Formula; Space group; Case; Method; Remark; Result
Zr2Ti4GeAs2; Amm2; +2% biaxial strain in the (001) plane; PET-MAD-S 1.6 (machine-learned potential); -; "strain energy 8.818 meV/atom; average in-plane stress (tensile positive) 3.955 GPa"
ordered Al2SSe1.5Te0.5; Pm, #6; -; rev-vdW-DF2; -; volume per atom 22.6 Å³ per atom
SrMgSCl2; P2/m; -; rVV10; -; electron band mass 0.34 m0
GeBi2Te4; R-3m, #166; -1.2% uniaxial strain parallel to [11-20]; GFN1-xTB (tight binding); -; "strain energy 0.385 meV/atom; stress along the uniaxial loading direction (positive for tension) -0.417 GPa"
As2Te5; C2/m, #12; -; HSE06+D3(BJ); doubtful: it includes the strain energy of another functional's geometry; E_f 0.09 eV/atom
Fe-Co-Pd-Ni compound Fe5CoPd2Ni2; P4/mmm, #123; (001) plane strained biaxially by +1%; PBEsol; -; ε⊥ (normal to the (001) plane) -1.397 %
Ca-Cu-Sn compound CaCu2Sn2; C2/m, #12; -; PBEsol; -; volume per atom 20.7 Å³ per atom
ordered Ta0.5Nb0.5N; P-3m1, #164; (11-20) plane strained biaxially by +0.75%; r2SCAN; doubtful; Fermi-surface average of vF 4.478 10⁵ m/s
W-Au compound WAu7; I4/mmm, #139; -; EAM (force field); "doubtful: it relaxed to a cell whose proportions differ from the given one's by over 8%; without LO-TO splitting"; highest Γ-point phonon frequency 129 1/cm
C4H12Cl2PtS2; P21/c; at 0.5 GPa; HSE06+D3; -; electron band mass 1.35 m0
InGa2Al3P6; P3m1; -; WC; -; "directional harmonic mean hole mass ⟨1/mh*⟩⁻¹ 0.359 m0; G_VRH 43.10 GPa; aggregate Young's modulus Y (VRH) 110.2 GPa; elastic stiffness constant C11 145.7 GPa; elastic stiffness constant C12 57.53 GPa"
Y-Fe-Tl compound YFeTl5; I4/mmm, #139; -; PBEsol; -; theoretical bandgap energy 0.00 eV